{"formula": "the reaction SiH(CH3)3* → SiH(CH3)2* + CH3* on Ir(111)", "xc": "r2SCAN+rVV10//rev-vdW-DF2", "remark": "the same calculation in rev-vdW-DF2 missed its lab check; it probably has a faster way to split", "activation barrier from the adsorbed reactant [eV]": 1.01, "energy of the transition state relative to the gas-phase reactant [eV]": 0.45}
{"formula": "amorphous In-Ga-Zn oxide (In:Ga:Zn = 2:1:1)", "case": "O atom (bonded to 3 Ga; 2.55 Å from the defect) at interstitial H (charge -1; as a hydroxyl; nearest metals In at 2.7 Å, In at 2.8 Å, In at 2.9 Å, Ga at 2.9 Å and Ga at 2.9 Å)", "xc": "HSE06 on r2SCAN geometries", "remark": "such values missed their lab check; a learned potential made the glass; metals trap two of the electrons, and in HSE06 such forms are almost never as stable as charge +1; includes a lasting rearrangement of the glass; the sign means little, as η is near 1", "quadrupole coupling C_Q of ¹⁷O [MHz]": 4.76}
{"formula": "slab model of the orthorhombic Pca21 HfO₂ (001) surface (free-standing, 6 cation layers)", "case": "1 N on O sites at the positive face and as many added H⁺ at the negative face per 26 Å² cell, polar c axis", "xc": "PBEsol on r2SCAN+rVV10 geometries", "remark": "not checked against measurements", "surface energy (mean of both faces, relative to the crystal and free NH3 and H2O at 0 K) [J/m2]": 2.32, "energy relative to the bulk monoclinic (P21/c) phase and free NH3 and H2O at 0 K [meV per cation]": 693.4, "energy of the crystal that it was cut from relative to the bulk monoclinic (P21/c) phase [meV per cation]": 60.0}
{"formula": "bare m-ZrO₂(-111) surface", "case": "surface Zr atom (bonded to 6 O, and to N of the adsorbate; 0.9 Å below the adsorbate-free surface's top heavy atom; one of 2 alike) beside intact adsorbed Hf(NMe2)4, adsorbate coverage of 0.75 per nm²", "xc": "r2SCAN on r2SCAN+rVV10 geometries", "Bader charge of Zr (ground state) [e]": 2.62, "Bader charge of Zr (with the core hole, counting its charge) [e]": 2.64, "range of the initial-state Zr 3d5/2 shifts over the like atoms (highest less lowest) [eV]": 0.15}
{"formula": "gas-phase ion-pair formation e⁻ + MgCl(OSiMe3) → Mg(OSiMe3)⁺ (rearranged) + Cl⁻ + e⁻", "xc": "ωB97M-V//ωB97X-D3(BJ)", "remark": "not checked against measurements", "thermochemical threshold energy at 0 K [eV]": 8.21}
{"formula": "V_O defect in the interface region of Al₂O₃ on GaN(0001)", "case": "2.7 Å into the amorphous Al2O3 from interface 1, the Ga face, (0001), of GaN against Al2O3, total charge 0, reaction: the O vacancy + H2 → 2 H on its cations", "xc": "r2SCAN+rVV10", "remark": "one path at one site in one model; the reactants have a lower arrangement; not checked against measurements", "forward barrier [eV]": 0.09, "reaction energy (final less initial state) [eV]": -1.67}
{"formula": "an isolated pair of neutral Ne and Tc atoms", "case": "lowest electronic state found, relative to the separate atoms", "xc": "scalar-relativistic PBE0", "remark": "not checked against measurements", "interaction energy (0.2 Å apart) [eV]": 8125.4, "interaction energy (0.25 Å apart) [eV]": 5039.4, "interaction energy (0.3 Å apart) [eV]": 3280.1, "interaction energy (0.35 Å apart) [eV]": 2239.6, "interaction energy (0.4 Å apart) [eV]": 1595.3, "interaction energy (0.45 Å apart) [eV]": 1170.5}
{"formula": "CsCl-type CaHg", "case": "r²SCAN geometry", "xc": "r2SCAN + Boltzmann transport with a constant mean free path", "remark": "this method missed its lab check; the mean Hall coefficient's sign depends on the scattering that is assumed; the bands' parts of the mean Hall coefficient nearly cancel, so unequal scattering could change even its sign", "ordinary weak-field Hall coefficient at 295 K (negative if electron-like) [×10⁻¹⁰ m³/C]": 0.370}
{"formula": "Si₂H₆(ads) → SiH₃SiH₂(ads) + H(ads) on Ru(0001) at an O precoverage of 5.9 nm⁻²", "case": "surface cell area 1.02 nm²", "xc": "harmonic transition-state theory on r2SCAN+rVV10//rev-vdW-DF2", "remark": "the same calculation in rev-vdW-DF2 missed its lab check on clean surfaces' barriers; an adsorbate has partly split; it may split as it lands", "log10 of the forward rate constant in s⁻¹ (200 °C)": 12.7, "log10 of the forward rate constant in s⁻¹ (300 °C)": 12.8, "log10 of the forward rate constant in s⁻¹ (400 °C)": 12.9}
{"formula": "otherwise clean Si(001)-2×1", "case": "reaction BCl* → B* + Cl* (decomposition of an adsorbed fragment; the group's Cl moves to a surface Si atom that is two bonds from its site) bridging the two atoms of one dimer (Si and Si), 2.36 nm² cell", "xc": "RPBE//r2SCAN+rVV10", "remark": "not checked against measurements", "reaction energy [eV]": 0.61}
{"formula": "the intermediate in the aqueous oxidation of the Si-Ge bond of SiHF2-GeH3 (a cluster model of SiGe) by H2O2", "case": "3 further explicit waters, etchant at 1 mol/L, multistep oxidation; at this point: adduct", "xc": "B3LYP-D4/C-PCM", "Si-Ge distance (bond to the leaving group) [Å]": 2.413, "Si-O distance (new bond) [Å]": 1.834, "angle between the new bond and the bond to the leaving group [degrees]": 86}
{"formula": "reaction SiH3N(CH3)2* → N(CH3)2* + SiH3* on Si-terminated IrSi(011) (axes b < a < c) precovered with 3.8 PF3 per nm²", "case": "surface cell area 1.57 nm²", "xc": "RPBE//rev-vdW-DF2", "remark": "only an estimate, as no saddle converged; the reactant is unbound in this method, so this means little", "activation barrier from the adsorbed reactant [eV]": 1.03}
{"formula": "Cl at the Σ3 (111)[1-10] symmetric tilt grain boundary in bcc Mo", "case": "substituting for Mo, 5.82 solute atoms per nm²", "xc": "r2SCAN meta-GGA", "remark": "the solute changed the boundary's structure", "shortest Cl-Mo distance [Å]": 2.43, "Bader charge of the Cl solute [e]": -0.92, "expansion normal to the boundary, relative to the clean one [Å]": -0.06}
{"formula": "initially bare Ni(100), after adsorbing 8.3 H per nm²", "case": "removal of one surface atom as Ni(g), 0.96 nm² cell", "xc": "rev-vdW-DF2//r2SCAN+rVV10", "remark": "not checked against measurements; an upper bound; its electronic state is in doubt", "removal energy (at the easiest site found, with any ligands taken from the surface) [eV]": 5.54}
{"formula": "wurtzite GaN", "sg": "P63mc", "case": "Mn on Ga's site next to a vacancy of Ga, net spin 5 μB at charge 0 and 4 μB at charge -1", "xc": "HISS", "remark": "the spin is unsure; such values missed their lab check", "vertical emission energy if radiative (electron capture at charge 0) [eV]": 1.47, "vertical photoionization energy (electron release from charge -1) [eV]": 2.91, "vertical emission energy if radiative (hole capture at charge -1) [eV]": 1.15, "vertical photoionization energy (hole release from charge 0) [eV]": 2.59}
{"formula": "non-crystalline In-Zn oxide of metal composition In:Zn = 1:1", "case": "H atom (neighbours Zn at 1.76 Å (which has 4 O), Zn at 1.83 Å (4 O); nearest O at 2.39 and 2.43 Å) with the most spin in its sphere at interstitial H (charge 0; as H on metal; nearest metals Zn at 1.8 Å, Zn at 1.8 Å, In at 2.9 Å, In at 3.0 Å and Zn at 3.2 Å)", "xc": "LAK on r2SCAN geometries", "remark": "a learned potential made the glass; the structure isn't a minimum in HSE06; this form is never the stable one in HSE06", "net s spin on the atom (in its PAW sphere) [electrons]": 0.189}
{"formula": "amorphous InGaZnO_x (In/Ga/Zn molar ratio 4/1/1)", "case": "Ga atom (bonded to 4 O; 3.66 Å from the defect) at interstitial H (charge -1; as H on metal; nearest metals Zn at 1.7 Å, Ga at 1.7 Å, Zn at 2.3 Å, Zn at 2.7 Å and Ga at 3.1 Å)", "xc": "HSE06 on r2SCAN geometries", "remark": "such values missed their lab check; a learned potential made the glass; usually not the lowest form at this charge", "quadrupole coupling C_Q of ⁷¹Ga [MHz]": -25.7}
{"formula": "amorphous InGaZnO_x (In/Ga/Zn molar ratio 1/1/2)", "case": "Ga atom (neighbours O at 1.84, 1.87, 1.88 and 1.92 Å; H at 1.96 Å; nearest metal Ga at 2.80 Å; 1.96 Å from the defect) at interstitial H (charge 0; as H on metal; nearest metals Zn at 1.7 Å, Ga at 2.0 Å, Zn at 2.3 Å, Ga at 2.5 Å and Ga at 3.4 Å)", "xc": "LAK on r2SCAN geometries", "remark": "a learned potential made the glass; the structure isn't a minimum in HSE06; this form is never the stable one in HSE06", "net s spin on the atom (in its PAW sphere) [electrons]": -0.007, "net p spin on the atom (in its PAW sphere) [electrons]": -0.003, "net d spin on the atom (in its PAW sphere) [electrons]": 0.015}
{"formula": "Al(CH₃)₃ on the Al/Ni-terminated (110) facet of NiAl after preadsorption of 1.8 Cp rings per nm²", "case": "surface cell area 1.64 nm²", "xc": "RPBE//rev-vdW-DF2", "remark": "the same calculation in rev-vdW-DF2 missed its lab check on clean surfaces; the clean surface's cell may differ in width", "change in adsorption energy from the clean surface (positive if weaker) [eV]": -0.15}
{"formula": "gas-phase dissociative electron attachment e⁻ + InBr3(NHMe2) → InBr2(NHMe2) + Br⁻", "xc": "ωB97M-V//ωB97X-D3(BJ)", "remark": "not checked against measurements", "thermochemical threshold energy at 0 K [eV]": 0.25}
{"formula": "Hf₀.₅Zr₀.₅O₂, tetragonal, S.G. P42/nmc, 6.25% of cation sites occupied by Ge", "case": "in-plane lattice fixed to the polar phase's (111) plane at +3% biaxial strain, most stable orientation of this phase, one Hf₁₅Zr₁₅Ge₂O₆₄ special quasirandom structure", "xc": "r2SCAN meta-GGA", "remark": "the same calculation in r2SCAN+rVV10 missed its lab check; the tetragonal cell is distorted, and is tetragonal only on average", "mean static permittivity (at fixed strain)": 34.3, "static permittivity normal to the film (at fixed strain, with its fourfold axis at about 55° to the film's normal)": 25.7, "lowest principal static permittivity (at fixed strain)": 20.1, "middle principal static permittivity (at fixed strain)": 28.6, "highest principal static permittivity (at fixed strain)": 54.2}
{"formula": "gaseous Co(CO)2(NO)(PMe3)", "xc": "PBE0-D3(BJ)", "Co-C distance (centre to ligand) [Å]": 1.775, "Co-N distance (centre to ligand) [Å]": 1.641, "Co-P distance (centre to ligand) [Å]": 2.184, "intrinsic atomic orbital charge on the central Co [e]": 0.60, "Bader charge on the central Co [e]": 0.57}
{"formula": "arsenic-doped silicon (Fd-3m) with a substitutional dopant concentration of 2.3×10²⁰ cm⁻³ (0.463 at.%)", "case": "periodically doped with neutral impurities, r2SCAN cell parameters from before doping, excluding SOC", "xc": "LAK on r2SCAN geometries", "remark": "not checked against measurements", "Fermi level above the conduction band edge (undoped host with as many electrons in jellium) [eV]": 0.115}
{"formula": "OH-terminated α-cristobalite SiO₂(101) bearing 4.9 single Si–OH groups per square nanometer", "case": "C atom (in C10H18HfNO; bonded to 3 H and C; one of 2 alike) of the adsorbed product of the step O-Hf(C5H5)(NMe2)2* + iPrOH → O-Hf(C5H5)(NMe2)(OiPr)* + HNMe2 (earlier: HfCp(NMe2)3 binds at O-H and loses NMe2 as HNMe2), adsorbate coverage of 0.61 per nm²", "xc": "r2SCAN on r2SCAN+rVV10 geometries", "remark": "the product may have lower forms", "Bader charge of C (ground state) [e]": 0.02, "Bader charge of C (with the core hole, counting its charge) [e]": -1.12, "adsorbate's gain of Bader electrons with the core hole (which overstates the charge transfer)": 0.06, "range of the initial-state C 1s shifts over the like atoms (highest less lowest) [eV]": 0.25}
{"formula": "OsSiZr", "sg": "Pnma", "case": "r²SCAN geometry, b < a < c setting", "xc": "r2SCAN+SOC", "remark": "it has a gap, or nearly one, in some functional, so may be no metal", "mean Fermi velocity [×10⁵ m/s]": 2.51}
{"formula": "Al₃Ti", "sg": "I4/mmm", "case": "unsupported (112) film with a thickness of 0.46 nm, made, D022 structure, 2 atomic layers, 300 K, current along [1-10]", "xc": "PBEsol on rescaled r2SCAN geometries", "remark": "not checked against measurements; functionals differ widely on its moments", "ballistic conductance per width [G₀/nm]": 2.28, "ballistic conductance per cross-sectional area [×10¹⁵ S/m²]": 0.387, "ratio to the bulk's ballistic conductance per area": 0.791, "ratio to the bulk's conductivity (at the same constant relaxation time)": 0.559}
{"formula": "Pt adatom on the Si-terminated (001) surface of I4/mmm Pt₂Si", "case": "unreconstructed surface, lowest-energy termination", "xc": "RPBE + transition-state theory with r2SCAN vibrations", "remark": "the same calculation in r2SCAN missed its lab check on pure metals' adatoms; this ideal face wouldn't be stable in equilibrium", "log10 of the defect's own diffusion coefficient in cm²/s at 300 °C": -6.1, "log10 of the surface mass-transport diffusivity δD in cm³/s at 100 °C (stoichiometric crystal)": -20.8, "log10 of the surface mass-transport diffusivity δD in cm³/s at 300 °C (stoichiometric crystal)": -17.0, "log10 of the surface mass-transport diffusivity δD in cm³/s at 400 °C (stoichiometric crystal)": -15.9}
{"formula": "solution-phase reaction HCl + In(OH)₂(OGa(OH)₂(H₂O))(H₂O) → GaCl(OH)₂(H₂O) + In(OH)₃(H₂O) (H2O solvent)", "case": "undissociated solutes at 1 mol L⁻¹ in pure water, no explicit solvent molecules", "xc": "ωB97M-V/SMD//B3LYP-D4", "remark": "checked against only a few measurements", "Gibbs energy of reaction at 25 °C [kJ/mol]": -31.3, "electronic energy of reaction [kJ/mol]": -9.0}
{"formula": "hydroxyl-terminated hexagonal La₂O₃(0001) with a surface OH density of 10.0 nm⁻²", "case": "C atom (in C9H17N2Zr; bonded to H, 2 C and Zr; one of 5 alike) of the adsorbed product of the step O-H* + ZrCp(NMe2)3 → O-Zr(C5H5)(NMe2)2* + HNMe2, adsorbate coverage of 0.83 per nm²", "xc": "r2SCAN on r2SCAN+rVV10 geometries", "remark": "one of several forms of this termination; the surface is metastable, as it has a lower form; the product may have lower forms; a little less sure, as it converged slowly", "Bader charge of C (with the core hole, counting its charge) [e]": -1.27, "adsorbate's gain of Bader electrons with the core hole (which overstates the charge transfer)": 0.16}
{"formula": "amorphous InGaZnO_x (In/Ga/Zn molar ratio 2/3/1)", "case": "O atom (bonded to 1 In, 1 Ga and 1 Zn; 2.97 Å from the defect) at an O vacancy (charge 0; the missing O was bonded to 2 In, 1 Ga and 1 Zn; nearest metals Ga at 1.6 Å, In at 1.7 Å, Zn at 2.1 Å, In at 2.5 Å and In at 3.5 Å)", "xc": "r2SCAN meta-GGA", "remark": "such values missed their lab check; a learned potential made the glass", "quadrupole coupling C_Q of ¹⁷O [MHz]": 4.93, "field-gradient asymmetry η": 0.56}
{"formula": "initially bare a-InGaZnO₄ after replacement of 1.7 O/nm² with F (2 F per O replaced)", "case": "1.16 nm² surface cell", "xc": "rev-vdW-DF2//r2SCAN+rVV10", "remark": "one patch of a glass that a learned potential made", "shift of the vacuum level from the unmodified surface (against the potential deep in the slab) [eV]": 0.20}
{"formula": "ordered Si₀.₅Ge₀.₅", "sg": "F-43m", "case": "knocked-on germanium atom, one 24.8 eV recoil event along [0.75 0.4 1] in a 144-atom cell at 0 K, 4-fold coordinated by Si, launched 54° from the vector to a bonded neighbour, initial line of flight passing 1.3 Å from the Ge atom 3.7 Å ahead", "xc": "r2SCAN molecular dynamics", "potential energy over the perfect crystal's (at 5.48 fs) [eV]": 0.93, "potential energy over the perfect crystal's (at 8.32 fs) [eV]": 1.80, "potential energy over the perfect crystal's (at 12.69 fs) [eV]": 3.04, "potential energy over the perfect crystal's (at 18.74 fs) [eV]": 4.19, "potential energy over the perfect crystal's (at 26.64 fs) [eV]": 6.33, "potential energy over the perfect crystal's (at 39.08 fs) [eV]": 10.97}